## orthorhombic Zr6GaC4 (Cmcm, orthorhombic)
r2SCAN results
plasma energy: 2.87 eV
rms electron group velocity at EF: 4.02 ×10⁵ m/s
figure of merit ρ0λ: 26.4 ×10⁻¹⁶ Ω m²
ħω_p,min: 1.84 eV
maximum plasma frequency: 3.54 eV
ρλ product along the best axis: 18.5 ×10⁻¹⁶ Ω m²

## hexagonal Mg15Zr (P-6m2, hexagonal)
r2SCAN results
remark: metallic, and in good metals electrons carry most of the heat
K/μ: 1.92
compressional wave velocity: 5.90 km/s
shear sound velocity: 3.27 km/s
mean sound velocity vm: 3.64 km/s
Debye temperature θD: 384 K
minimum lattice contribution to the thermal conductivity: 0.87 W/mK

## La3PdIn12 (P4/mmm)
r2SCAN results
reflectance (λ = 450 nm): 65 %
reflectance (λ = 550 nm): 70 %
reflectance (λ = 633 nm): 73 %
reflectance (λ = 650 nm): 73 %

## triclinic (C12H14N2)Br2 (P-1, triclinic)
HSE06 results
calculated Eg: 3.22 eV